The nearest metal to an H on metal at an O vacancy holding two H (charge +2) in amorphous In-Zn oxide (In:Zn = 2:1) was studied in LAK ΔSCF on r2SCAN geometries (remark: not checked against measurements; a learned potential made the glass; some sites include a lasting rearrangement of the glass), where its scatter (1σ) of the core-level In 3d binding-energy shift (over 6 sites where that is In) equals 0.25 eV.

Within r2SCAN ΔSCF, a metal with a share of the trapped electrons at interstitial H (charge -1; with two electrons trapped on metals) in amorphous oxide with a metal composition of In:Ga:Zn = 1:4:1 (remark: not checked against measurements; a learned potential made the glass; some sites may ionize in a larger cell; some sites aren't minima in HSE06; most sites include a lasting rearrangement of the glass; most sites are probably less stable than at charge +1) is found to have a scatter (1σ) of the core-level In 3d binding-energy shift (over 33 sites where that is In) of 0.26 eV.

The nearest metal to an H on metal at an O vacancy holding one H (charge +1) in amorphous oxide with a metal composition of In:Ga:Zn = 4:1:1 was studied in LAK ΔSCF on r2SCAN geometries (remark: not checked against measurements; a learned potential made the glass; some sites include a lasting rearrangement of the glass), where its scatter (1σ) of the core-level In 3d binding-energy shift (over 14 sites where that is In) equals 0.17 eV.

Within HSE06 ΔSCF on r2SCAN geometries, a metal with a share of the trapped electrons at interstitial H (charge -1; with two electrons trapped on metals) in amorphous oxide with a metal composition of In:Ga:Zn = 1:3:6 (remark: not checked against measurements; a learned potential made the glass; some sites may ionize in a larger cell; most sites include a lasting rearrangement of the glass; most sites are probably less stable than at charge +1) is found to have a scatter (1σ) of the core-level In 3d binding-energy shift (over 17 sites where that is In) of 0.32 eV and a scatter (1σ) of the core-level Zn 2p binding-energy shift (over 29 sites where that is Zn) of 0.36 eV.